We ran PBE on Pb2ZrTiO6 [P4/mmm] and found that its ΔHf is -2.33 eV atom⁻¹.
We ran LDA on Sc₃BN₄ [P3m1, No. 156] and found that its ΔHf is -1.45 eV atom⁻¹.
When PbAl2ZrO6 [R32] is calculated with PBEsol, the ΔHf is -2.66 eV atom⁻¹.
We ran PET-OMat-S (machine-learned potential) on PtNaRbI₆ [F-43m, No. 216] and found that its ΔHf is -0.80 eV atom⁻¹.
We ran MACE-MPA-0 (machine-learned potential) on W₄HfC₅ [P-6m2, No. 187] and found that its ΔHf is -0.13 eV atom⁻¹.
When VTaO₅ [I4mm, No. 107] is calculated with PBE, the ΔHf is -2.44 eV atom⁻¹.
When Al₆Ti₂Ta [C222, No. 21] is calculated with r2SCAN, the ΔHf is -0.12 eV atom⁻¹.
We ran PBE on Fe₁₃Tb₄B₄ [Cmmm, No. 65] and found that its ΔHf is -0.01 eV atom⁻¹.
When TiSiC₂ [P3m1, No. 156] is calculated with PBE, the ΔHf is -0.18 eV atom⁻¹.
We ran PBEsol on ZnHgSe₂ [P3m1, No. 156] and found that its ΔHf is -0.40 eV atom⁻¹.
We ran PBE on Ni₂LaP₂ [I4/mmm, No. 139] and found that its ΔHf is -1.01 eV atom⁻¹.
We ran PBE on LaMg₂ [Immm, No. 71] and found that its ΔHf is -0.07 eV atom⁻¹.
We ran PBE on AlGaN₂ [Pm, No. 6] and found that its ΔHf is -0.93 eV atom⁻¹.
When CoPdSi2 [Pmc21] is calculated with PBE, the ΔHf is -0.48 eV atom⁻¹.
We ran r2SCAN+rVV10 on ReVMo₂S₈ [P-6m2, No. 187] (remark: doubtful: it includes the strain energy of another functional's geometry) and found that its ΔHf is -0.92 eV atom⁻¹.
We ran PET-MAD-S 1.6 (machine-learned potential) on BiTlTe2 [I4/mcm] and found that its ΔHf is -0.25 eV atom⁻¹.
When BiZnHgBr [P3m1, No. 156] is calculated with PBE, the ΔHf is -0.17 eV atom⁻¹.
When Pt₂VSe₆ [P-3m1, No. 164] is calculated with LDA, the ΔHf is -0.44 eV atom⁻¹.
When NbTaInYO₈ [P2, No. 3] is calculated with r2SCAN, the ΔHf is -3.06 eV atom⁻¹.
We ran LDA on Al₇Pd₃ [Im-3m, No. 229] and found that its ΔHf is -0.60 eV atom⁻¹.
We ran PBEsol on Cs2Cu2Cl3Br3 [Cm] and found that its ΔHf is -1.10 eV atom⁻¹.
We ran LDA on ScSb₃STe₅ [R3m, No. 160] and found that its ΔHf is -0.42 eV atom⁻¹.
When SnO [Cmce, No. 64] (relaxed from Cmce form 1) is calculated with LDA (remark: doubtful: it includes the strain energy of another functional's geometry), the ΔHf is -1.40 eV atom⁻¹. Measurements on SnO (P4/nmm) find a formation enthalpy of -280.7 kJ/mol (298 K).
We ran SevenNet-0 (machine-learned potential) on SnNa₂CSiO₇ [P2₁/m, No. 11] and found that its ΔHf is -2.01 eV atom⁻¹.